Computed values

HSE run on alpha-Al2O3 in R-3c, Tc on Al's site, in its lowest form at each charge (remark: the supercell may bias an open shell's anisotropy; not checked against measurements) finished: shift of the defect formation energy on -1.5% hydrostatic volume change, q = -1, Fermi level pinned at the valence band maximum = 230 meV, shift of the defect formation energy on +1.5% hydrostatic volume change, q = -1, Fermi level pinned at the valence band maximum = -223 meV, formation energy at -2% (001) biaxial strain relative to the unstrained crystal, charge state -1, Fermi level at the valence band maximum = 379 meV, formation energy at +2% (001) biaxial strain relative to the unstrained crystal, charge state -1, Fermi level at the valence band maximum = -626 meV, ΔE_form (-1% strain, uniaxial stress ∥ [100], q = -1, E_F at VBM, most stable orientation) = 66 meV, ΔE_form (+1% strain, uniaxial stress ∥ [100], q = -1, E_F at VBM, most stable orientation) = -111 meV
HSE run on monoclinic HfO2 in P21/c, S on O's site next to Si on Hf's site, in its lowest form at each charge (remark: not checked against measurements) finished: ΔE^f (q = 0, hydrostatic, ΔV/V_0 = -1.5%) = 164 meV, ΔE^f (q = 0, hydrostatic, ΔV/V_0 = +1.5%) = -166 meV, change in defect formation energy at -2% biaxial strain in the (001) plane for charge state 0 = -115 meV, change in defect formation energy at +2% biaxial strain in the (001) plane for charge state 0 = -63 meV, ΔE^f (q = 0, σ ∥ [100], ε = -1%) = 29 meV, ΔE^f (q = 0, σ ∥ [100], ε = +1%) = -33 meV